## wurtzite AlN in P63mc, Ru on Al's site, charge 0, spin 1/2, about C1 symmetry, nucleus: Al with 4 N at 1.88 to 1.90 Å, 3.13 Å from the atom with the most spin
hybrid DFT (HSE06) results
quadrupole coupling eQVzz/h of ²⁷Al: -1.69 MHz
field-gradient asymmetry η: 0.59
net spin on the atom (in its Voronoi cell): 0.002 electrons
net s spin on the atom (in its PAW sphere): 0.001 electrons
net p spin on the atom (in its PAW sphere): 0.001 electrons